Q: What does HSE06 give for GaIn4BP6 (#8)?
A: The volumetric mass density is 4.563 g/cm³, the mean NN distance is 2.315 Å, the cell length a is 20.66 Å, the length of lattice vector b is 3.925 Å, the c-axis length is 6.512 Å and the conventional unit cell angle β is 90.09 °.

Q: What does r2SCAN give for neutral Ga on the Pt site in Ba-Pt-Ga compound BaPtGa3 (#107) (25-atom cell)?
A: The electronic density of states near the Fermi level (within about 0.4 eV) is 0.437 states/eV per atom.

Task: estimate the HSE06 result for a (101) slab of Y-Au-Al compound Y5Au4Al (#123) (10.5 Å film).
Answer: electronic density of states near the Fermi level (within about 0.2 eV) 0.574 states/eV per atom

Task: estimate the vdW-DF-C09 result for a (010) slab of V-Cu compound V3Cu (#65) (7.8 Å film).
Answer: electron work function 4.2 eV